First-principles data

At the HISS level, the (010) surface of Ba4SrAu (space group P21/m) (16.7 Å film) shows a theoretical VBM–CBM gap of 0.00 eV.

According to r2SCAN+rVV10, ScHfNi(0 0 1) surface (space group Pnma) (15.3 Å slab) has a theoretical VBM–CBM gap of 0.00 eV.

At the DFT (LDA) level, V5Se4(1 1 0) surface (space group I4/m) (19.5 Å slab) shows a theoretical VBM–CBM gap of 0.00 eV.

According to TASK, ordered BiSbS1.5Te1.5 (space group Pm) has a theoretical VBM–CBM gap of 0.87 eV.